DFT results

At the MACE-MPA-0 (machine-learned potential) level, TiNi5 [Cmmm] (under uniaxial strain of -2% in the [001] direction) (remark: without LO-TO splitting) shows a highest Γ-point phonon frequency of 265 1/cm.
According to DFT-PBEsol, Ag2TlInI4 [P2/m] (in the unit cell of Na2TlInI4) (remark: without LO-TO splitting) has a highest Γ-point phonon frequency of 81 1/cm.